Computed values

r2SCAN+rVV10 gives wurtzite indium(III) antimonide (relaxed from Cmc2_1) an energy relative to zinc blende of 11.90 meV per atom.
WC predicts that wurtzite cadmium telluride [P63mc] (remark: doubtful: it includes the strain energy of another functional's geometry) has an energy relative to zinc blende of 3.69 meV per atom.
DFT-PBE predicts that wurtzite BP [P63mc] (remark: doubtful: it includes the strain energy of another functional's geometry) has an energy relative to zinc blende of 12.77 meV per atom.
DFT (r2SCAN) gives ZnSe (zinc(II) selenide) [P63/mmc] an energy relative to zinc blende of 334.9 meV per atom.
DFT-PBE gives wurtzite zinc telluride an energy relative to zinc blende of 6.81 meV per atom.
DFT (r2SCAN) predicts that CdSe (cadmium selenide) [P63/mmc] has an energy relative to zinc blende of 138.9 meV per atom.
DFT-PBEsol predicts that ZnS (zinc(II) sulfide) [P63/mmc] has an energy relative to zinc blende of 293.8 meV per atom.
PET-OMat-S+D3(BJ) (machine-learned potential) gives 2H-silicon carbide [P63mc] an energy relative to zinc blende of 11.07 meV per atom.
DFT-PBE gives rock salt boron nitride an energy relative to zinc blende of 1756 meV per atom.
Stillinger-Weber (force field) gives wurtzite CdS [P63mc] an energy relative to zinc blende of 0.00 meV per atom.